Computed values

r²SCAN gives the (110) facet of CuCo3 (space group P4/mmm, No. 123) (7.0 Å thick film) (remark: doubtful: it includes the strain energy of another functional's geometry) a γ_surf of 2.25 J/m².
MACE-MPA-0 (machine-learned potential) gives the (001) facet of namansilite (MnNaSi2O6) (10.4 Å thick film) a γ_surf of 0.95 J/m².
SG4 gives the (100) surface of PbSn4Se5 (space group C2/m) (18.3 Å film) (remark: doubtful: it includes the strain energy of another functional's geometry) a γ_surf of 0.40 J/m².
r²SCAN+SOC gives the (101) facet of ordered Hf0.8Ti0.2Zn (space group P4/mmm, No. 123) (12.6 Å thick film) (remark: doubtful: it includes the strain energy of another functional's geometry) a γ_surf of 2.18 J/m².
HSE gives the (110) facet of Cu2NbZr3 (space group P4/mmm, No. 123) (9.3 Å thick film) (remark: doubtful: it includes the strain energy of another functional's geometry) a γ_surf of 1.69 J/m².
DFT-LDA gives the (100) surface of Ga3P2As (space group C2/m) (11.8 Å film) (remark: doubtful: it includes the strain energy of another functional's geometry) a γ_surf of 0.88 J/m².
HSE gives the (110) surface of SrY4In5 (space group P4/mmm) (10.6 Å film) (remark: doubtful: it includes the strain energy of another functional's geometry) a γ_surf of 0.81 J/m².
GGA-PBEsol gives the (010) facet of Ag3Pt (space group C2/m, No. 12) (4.2 Å thick film) a γ_surf of 1.48 J/m².
GGA-PBEsol gives the (001) facet of Ni5Co4 (space group I4/mmm, No. 139) (6.9 Å thick film) a γ_surf of 2.83 J/m².
PET-MAD-S 1.6 (machine-learned potential) predicts that the (001) surface of Ca2Ag3In2 (space group C2/m) (19.6 Å film) has a γ_surf of 0.85 J/m².
HSE predicts that the (010) facet of FeMnB2 (space group Amm2, No. 38) (5.8 Å thick film) (remark: doubtful: it includes the strain energy of another functional's geometry) has a γ_surf of 2.99 J/m².
r²SCAN+D3(BJ)-ATM gives the (11-20) facet of BiAuSr (space group P-6m2, No. 187) (11.9 Å thick film) a γ_surf of 0.72 J/m².
r²SCAN predicts that the (11-20) facet of LaCsSTe (space group R3m, No. 160) (4.5 Å thick film) has a γ_surf of 0.36 J/m².
HSE predicts that the (10-10) surface of Zr3CoNi2Al3 (space group P-62m) (5.9 Å film) (remark: doubtful: it includes the strain energy of another functional's geometry) has a γ_surf of 2.20 J/m².
LAK predicts that the (010) facet of PdRuGeSi (space group Pmn21, No. 31) (11.3 Å thick film) (remark: doubtful: it includes the strain energy of another functional's geometry) has a γ_surf of 1.69 J/m².
PET-OMAD-S (machine-learned potential) gives the (010) facet of Mo3W2V3 (space group Immm, No. 71) (4.4 Å thick film) a γ_surf of 2.95 J/m².
PET-MAD-S 1.6 (machine-learned potential) gives the (100) surface of ZrNi2Al5 (space group I4/mmm) (10.0 Å film) a γ_surf of 1.86 J/m².
r²SCAN+rVV10 gives the (110) facet of ordered Mg0.5Zn0.5Te (space group I-42d, No. 122) (15.5 Å thick film) a γ_surf of 0.45 J/m².
r²SCAN predicts that the (101) facet of Ag4Au5Ge (space group P4/mmm, No. 123) (11.4 Å thick film) has a γ_surf of 0.94 J/m².
GGA-PBEsol gives the (010) facet of Al4Cu5Ni (space group Cm, No. 8) (8.1 Å thick film) a γ_surf of 1.60 J/m².
DFT-LDA predicts that the (100) facet of InSc2Y3N6 (space group C2/m, No. 12) (15.0 Å thick film) (remark: doubtful: it includes the strain energy of another functional's geometry) has a γ_surf of 2.67 J/m².
EAM (force field) predicts that the (100) facet of Au4Pd2Ti (space group C2/m, No. 12) (9.0 Å thick film) has a γ_surf of 1.31 J/m².
GGA-PBEsol gives the (0001) facet of Au3V (space group P63/mmc, No. 194) (9.2 Å thick film) (remark: not the ground state) a γ_surf of 1.30 J/m².
GGA-PBEsol predicts that the (100) facet of D022 Al3V (3.7 Å thick film) has a γ_surf of 2.07 J/m².
MACE-MPA-0 (machine-learned potential) gives the (001) surface of Ba2Mg2ScBi4 (space group C2/m) (14.4 Å film) a γ_surf of 0.33 J/m².
r²SCAN+D3(BJ)-ATM predicts that the (010) facet of ordered In0.25Ga0.75P0.25As0.75 (space group P1, No. 1) (6.0 Å thick film) has a γ_surf of 0.83 J/m².
PBEsol+D3(BJ) gives the (110) surface of KO (space group Cmce) (4.8 Å film) (remark: doubtful: it includes the strain energy of another functional's geometry) a γ_surf of 0.52 J/m².
GGA-PBEsol gives the (010) surface of MgInBr3 (space group Pnma) (3.9 Å film) a γ_surf of 0.12 J/m².
HSE predicts that the (10-10) facet of Au2Nb (space group P6/mmm, No. 191) (12.0 Å thick film) (remark: doubtful: it includes the strain energy of another functional's geometry) has a γ_surf of 2.16 J/m².
AM05 gives the (010) facet of SnAg4Au (space group Amm2, No. 38) (9.2 Å thick film) (remark: doubtful: it includes the strain energy of another functional's geometry) a γ_surf of 1.08 J/m².
DFT-LDA predicts that the (010) facet of HfIn2SiO7 (space group Cm, No. 8) (13.2 Å thick film) (remark: doubtful: it includes the strain energy of another functional's geometry) has a γ_surf of 1.22 J/m².
vdW-DF2 predicts that the (001) surface of ε-Cu3Sn (space group Pmmn) (9.6 Å film) (remark: doubtful: it includes the strain energy of another functional's geometry) has a γ_surf of 0.29 J/m².